DFT results

At the r2SCAN+U level, MoCrLaCaO6 (Pc) shows a volume of 12.0 Å³ per atom. At the r2SCAN+D4 level, Sb3Se2 (C2/m) shows a volume of 29.0 Å³ per atom.